Q³ α-cristobalite SiO2(101) surface (4.9 SiOH nm⁻²), band of the Si-O stretch of OH bonded to Si (the lower in wavenumber of 2 such; one mode per cell) at the reacting site after the step O-SiH2I* + H2O → O-SiH2(OH)* + HI (earlier: SiH2I2 binds at O-H and loses I as HI), cell area 1.6 nm²; DFT-PBEsol (remark: such values missed their lab check in r2SCAN+rVV10; the product may have lower forms); harmonic frequency ω 842 cm⁻¹